First-principles data

O interstitial near the amorphous HfO2/amorphous InGa3Zn2O8 interface (2.5 Å into amorphous HfO2 from interface 1, bonded to 2 Hf + 1 O at charge +2 and to 3 Hf + 1 Zn at charge -2) was studied in r²SCAN (remark: one site in one model; one charge is only metastable; the glass itself may hold the carrier; the defect moves or rebonds away from this site; its depth differs with its charge; the same calculation in HSE06 missed its lab check), where its transition level above valence band of amorphous InGa3Zn2O8 (+2/+1) equals 0.35 eV and its transition level above valence band of amorphous InGa3Zn2O8 (+2/0) equals 0.36 eV.